Compound, System, Theory, Remark, Greatest height of the film's O beyond its outermost cations [Å]
polar o-phase (Pca21) Hf0.5Zr0.5O2(001) with RuAl(110) top and bottom contacts shorted together, "8 cation planes thick, ordered alloy, CsCl-type RuAl strained to fit the film, abrupt single-domain model, polarization counted from cubic fluorite, with 1/2 H added for each outermost cation at its top interface, polarized away from the top interface, at the interface that the polarization points away from", r2SCAN+rVV10, not checked against measurements, 1.59
FE Hf0.5Zr0.5O2(111) (Pca2_1) between (111)-oriented rhodium plates with no voltage across them, "6 cation planes thick, ordered alloy, fcc Rh strained to fit the film, abrupt single-domain model, polarization counted from cubic fluorite, with 1/2 O removed and 1/2 F added for each outermost cation at its top interface, polarized toward the top interface, at the interface that the polarization points toward", r2SCAN+rVV10, not checked against measurements, 0.71
"shorted Hf0.5Zr0.5O2-based FeCAP (Pca21 phase, (001) orientation) with CoSi2(001) electrodes terminated by silicon", "8 cation planes thick, ordered alloy, fluorite-type CoSi2 strained to fit the film, abrupt single-domain model, polarization counted from cubic fluorite, with 1/2 N added for each outermost cation at its top interface, polarized toward the top interface, at the interface that the polarization points toward", r2SCAN+rVV10, not checked against measurements; the electrode is strained by up to 5.1%; the film reconstructed here, 1.13
a shorted capacitor of polar (Pca21) Hf0.5Zr0.5O2 (111) between Pt(111) electrodes, "6 cation planes thick, ordered alloy, fcc Pt strained to fit the film, abrupt single-domain model, polarization counted from cubic fluorite, with 1/2 O added and 1/2 H added for each outermost cation at its top interface, polarized toward the top interface, at the interface that the polarization points toward", r2SCAN+rVV10, not checked against measurements; an electrode reconstructed; the film reconstructed here, 1.39